TaMo [P4mm] / DFT-PBEsol / electronic density of states near the Fermi level (within about 0.2 eV) 0.659 states/eV per atom
Co2Ni3Al2 [C2/m], (001) slab, 11.2 Å thick film / PBEsol+DMFT / maximum long-time d-shell magnetic moment in the paramagnetic phase 1.482 μ_B / max. d-shell μ_inst 1.772 μ_B / mass enhancement m*/m 3.947
BaMnRhP2 [I-4m2], (100) slab, 5.9 Å thick film / HISS (remark: doubtful) / work function Φ 3.4 eV
MgPtAs [F-43m] / DFT-r2SCAN / formation energy -0.7 eV/atom
C3N2H4I [C2/m], nanosheet, layer count 2 / r²SCAN+D4 / electron affinity (EA) 2.9 eV
FeCo2PtNi4 [Pmmm] / r²SCAN+rVV10 / electronic density of states near the Fermi level (within about 0.4 eV) 0.730 states/eV per atom / spin polarisation of the electronic states near the Fermi level -62.92 % / max. atomic spin moment m_s 3.037 μ_B
NiCu2Al2 [Cm] / DFT-PBEsol / electronic density of states near the Fermi level (within about 0.2 eV) 0.276 states/eV per atom / isotropic shear modulus μ (Hill approximation) 50.12 GPa / Hill Young's modulus E_H 135.4 GPa / Poisson's ratio from the Hill-averaged bulk and shear moduli 0.351 / longitudinal wave velocity of the polycrystalline aggregate 5.770 km/s / S-wave velocity of the polycrystalline material 2.766 km/s
Hf2ZrO [Pnna], (100) slab, 8.3 Å thick film / DFT-HSE06 (remark: doubtful: it includes the strain energy of another functional's geometry) / surface energy 2.7 J/m2
ordered Sn0.125Ge0.125Si0.75 [Pmm2], germanium-site phosphorus (PGe), substituted fraction x = 1/4 / DFT-HSE06 / calculated largest energy gap near the Fermi level 0.548 eV / calculated highest occupied to lowest unoccupied eigenvalue gap 0.000 eV
TaTi2Sn2Se10 [P3m1], neutral titanium-site vacancy (VTi) (site 1 of 2), 45-atom supercell / HSE06+D3(BJ) / electronic density of states near the Fermi level (within about 0.4 eV) 0.188 states/eV per atom
In4Ga3AlSb8 [Cm], gallium-site silicon (SiGa) (site 2 of 3), substituted fraction x = 1/6 / MACE-MPA-0 (machine-learned potential) / energy of substitution 1.1 eV
Nb2WCo8Al [R3m], Re substituting for W, 1 in 4 / DFT-PBEsol / unit cell dimension a 4.650 angstrom / c-axis length 22.81 angstrom / mean dopant–neighbour distance over the 16 closest atoms 2.748 angstrom / atomic volume change ΔΩ/Ω_0 -0.076 %
CsKSiH6 [F-43m], silicon-site antimony (SbSi), substituted fraction x = 1/8 / DFT-r2SCAN / energy of substitution 3.3 eV
Ta5Mo [P-3m1] / r²SCAN-L / calculated bandgap 0.0 eV
Mn2Fe3Pd3Ni2 [P4mm], (110) slab, 3.8 Å thick film / DFT-PBEsol (remark: not the ground state) / work function Φ 4.7 eV
MnCo2NiPt4 [Fmm2] / MGGAC / net magnetic moment μ 1.3 μ_B/atom
L12 TaIr3 [Pm-3m], W substituting for Ta, 1 in 8 / DFT-PBEsol / electronic density of states near the Fermi level (within about 0.4 eV) 0.379 states/eV per atom
BaAuCu [P-6m2], gold-site silver (AgAu), substituted fraction x = 1/8 / DFT-HSE06 (remark: doubtful) / electronic density of states near the Fermi level (within about 0.4 eV) 0.338 states/eV per atom
Hf2Zr3C2N3 [R3m], carbon-site phosphorus (PC) (next to 3 Hf and 3 Zr), substituted fraction x = 1/8 / DFT-PBEsol / electronic density of states near the Fermi level (within about 0.4 eV) 0.249 states/eV per atom
Ga2AlAsTe3 [Cm], (010) slab, 4.1 Å thick film / DFT-HSE06 / calculated lowest direct bandgap 2.655 eV
ordered SnS1.6Se0.4 [P-3m1], sulfur-site bromine (BrS) (site 3 of 4), substituted fraction x = 1/24 / BEEF-vdW (remark: doubtful: it includes the strain energy of another functional's geometry) / energy of substitution 0.0 eV
Hf3ZrTiSe10 [Cm] / DFT-r2SCAN / calculated lowest direct bandgap 0.446 eV
Ruddlesden-Popper Sr3Fe2O6, (101) slab, 3.7 Å thick film / DFT-PBEsol (remark: not the ground state) / ionization potential (IP) 3.9 eV
Nb6Mo5Co [Immm] / DFT-PBEsol / wavenumber of the lowest-lying optical phonon at the Brillouin zone centre (negative if imaginary) 131.5 cm⁻¹
Mg2TeO5 [C2/c], neutral tellurium-site vacancy (VTe), 48-atom supercell, referenced to the pure elements / TM (remark: doubtful: it includes the strain energy of another functional's geometry) / E_f 12.5 eV
VHfTaC3 [I4mm], (110) slab, 4.4 Å thick film / DFT-r2SCAN / work function Φ 3.3 eV
Ni3Au2In2 [R-3m] / DFT-HSE06 / calculated bandgap 0.0 eV
zinc-blende InP [F-43m] / PET-OMat-S+D3(BJ) (machine-learned potential) / formation energy -0.2 eV/atom [expt.: formation enthalpy -88.7 kJ/mol, or -0.46 eV/atom (298 K)]
RuPt8 [I4/mmm], (110) slab, 17.6 Å thick film / HISS / work function Φ 5.8 eV
Fe3GaSn2 [P6/mmm], neutral tin-site vacancy (VSn), 36-atom supercell, referenced to the pure elements / MACE-MPA-0 (machine-learned potential) / E_f 1.7 eV
PtPd6Au [P4/mmm], platinum-site iridium (IrPt), substituted fraction x = 1/4 / DFT-PBEsol / energy of substitution 0.5 eV
TaNbO5 [Cm] / DFT-PBEsol / θ_D from the mean sound velocity 286.2 K